Computed values

DFT-r2SCAN gives tetragonal MnRhCuZn (I-4m2, #119) a permittivity at 633 nm (ε1) of -5.4 and a permittivity at 633 nm (ε2) of 33.
DFT-r2SCAN gives hexagonal Mg3IrGa3Ge2 (P-62m, #189) a permittivity at 633 nm (ε1) of 9.3 and a permittivity at 633 nm (ε2) of 21.
r2SCAN+U gives orthorhombic NaCu3F6 (Cmmm, #65) a permittivity at 633 nm (ε1) of 2.6 and a permittivity at 633 nm (ε2) of 0.18.
DFT-r2SCAN gives tetragonal TiNbMn (I4mm, #107) a permittivity at 633 nm (ε1) of 13 and a permittivity at 633 nm (ε2) of 40.
DFT-r2SCAN predicts that antiperovskite manganese copper nitride (Pm-3m, #221) has a permittivity at 633 nm (ε1) of 6.4 and a permittivity at 633 nm (ε2) of 18.
DFT-r2SCAN gives tetragonal Rh4Zn3Ge (P4/mmm, #123) a permittivity at 633 nm (ε1) of 2.5 and a permittivity at 633 nm (ε2) of 18.
DFT-r2SCAN predicts that hexagonal Mg5Au3In (P6_3/mcm, #193) has a permittivity at 633 nm (ε1) of -25 and a permittivity at 633 nm (ε2) of 15.
DFT-r2SCAN predicts that rhombohedral Pd3Cd2In2 (R-3m, #166) has a permittivity at 633 nm (ε1) of -13 and a permittivity at 633 nm (ε2) of 6.2.
r2SCAN+rVV10 predicts that LaYSbTe (R3m) has a permittivity at 633 nm (ε1) of 7.3 and a permittivity at 633 nm (ε2) of 4.7.
DFT-r2SCAN gives rhombohedral Mg4IrAu2 (R-3m, #166) a permittivity at 633 nm (ε1) of -2.4 and a permittivity at 633 nm (ε2) of 21.
DFT-r2SCAN predicts that orthorhombic Ba6Ag5Sn (Immm, #71) has a permittivity at 633 nm (ε1) of 0.91 and a permittivity at 633 nm (ε2) of 6.7.
DFT-r2SCAN predicts that orthorhombic TaNb3W4 (Pmmm, #47) has a permittivity at 633 nm (ε1) of -4.5 and a permittivity at 633 nm (ε2) of 18.
DFT-r2SCAN predicts that cubic VFeNiAl (F-43m, #216) has a permittivity at 633 nm (ε1) of 15 and a permittivity at 633 nm (ε2) of 29.
DFT-r2SCAN predicts that PdAu2Sn2 (C2/c) has a permittivity at 633 nm (ε1) of -14 and a permittivity at 633 nm (ε2) of 25.
DFT-r2SCAN predicts that hexagonal Nd3Ni13B2 (P6/mmm, #191) has a permittivity at 633 nm (ε1) of -6.7 and a permittivity at 633 nm (ε2) of 26.
DFT-r2SCAN predicts that LaPdGe3 (I4mm) has a permittivity at 633 nm (ε1) of -2.6 and a permittivity at 633 nm (ε2) of 27.